{"compound": "PtGeTe", "space_group": "Pca2_1", "system": "point defect Va_Te (q = 0), supercell of 24 atoms", "method": "HSE06", "calculated widest gap in the density of states around EF [eV]": 0.250, "calculated electronic gap between occupied and empty levels [eV]": 0.250}